Calculated properties

Si (Fd-3m), in tension along [111], other stresses relaxed by PBEsol => true tensile stress (at 15% tensile strain) 19.5 GPa, true tensile stress (at 17.5% tensile strain) 20.3 GPa, true tensile stress (at 20% tensile strain) 20.3 GPa, true tensile stress (at 22.5% tensile strain) 19.8 GPa
AlN (P6<sub>3</sub>mc), ordered alloy with Mn substituting for 1 of 8 Al atoms, wurtzite structure, neutral Al7MnN8 cell of symmetry P3m1, in tension along [0001], other stresses relaxed by PBEsol => true tensile stress (at 1% tensile strain) 2.46 GPa, true tensile stress (at 2.5% tensile strain) 6.41 GPa, true tensile stress (at 5% tensile strain) 12.7 GPa, true tensile stress (at 7.5% tensile strain) 19.0 GPa, true tensile stress (at 10% tensile strain) 26.1 GPa, true tensile stress (at 12.5% tensile strain) 32.3 GPa